Simulation summary

At the rev-vdW-DF2//r2SCAN+rVV10 level, Br-covered Ru(0001) at a coverage of 4.0 Br atoms/nm², starting from the clean surface (0.76 nm^2 surface supercell) (remark: r2SCAN+rVV10 missed its lab check on level shifts) shows a surface work function of 4.75 eV and a work function shift with respect to the unmodified surface of -0.48 eV. According to LAK on r2SCAN geometries, a Zn atom (bonded to 4 O; 3.23 Å from the defect) at an O vacancy holding one H (charge -1; as H on metal; the missing O was bonded to 2 In and 1 Zn; nearest metals In at 1.6 Å, In at 1.8 Å, Zn at 2.3 Å, In at 3.2 Å and In at 3.3 Å) in amorphous In-Zn-O with In:Zn = 1:1 (remark: such values missed their lab check; a learned potential made the glass; the structure isn't a minimum in HSE06; it may ionize in a larger cell; metals trap two of the electrons, and in HSE06 such forms are almost never as stable as charge +1) has a QCC C_Q for Zn-67 of 30.0 MHz. At the LAK ΔSCF on r2SCAN geometries level, an In atom (neighbours O at 2.03, 2.07, 2.12, 2.15 and 2.26 Å; nearest metal Ga at 2.97 Å) in amorphous InGaZnO_x (In/Ga/Zn molar ratio 1/4/1) (pristine structure from quench run 1) (remark: not checked against measurements; a learned potential made the glass) shows an In 3d core-level binding energy shift relative to the In average in the defect-free film of 0.02 eV. According to harmonic transition-state theory on rev-vdW-DF2, the reaction SiI3CH2CHCH2* → SiI2CH2CHCH2* + I* on Si-terminated MnP-type RhSi(011) (axes b < a < c) (remark: this method missed its lab check on barriers) has a log₁₀ of the forward rate constant kf (s⁻¹) at 200 °C of 4.4, a log₁₀ of the forward rate constant kf (s⁻¹) at 300 °C of 5.9, a log₁₀ of the forward rate constant kf (s⁻¹) at 400 °C of 6.9, a log10 of the backward rate constant in site⁻¹ s⁻¹ at 300 °C and unit coverages of -8.4 and a log₁₀ of the surface reaction probability per collision from the gas phase at 300 °C of -1.5.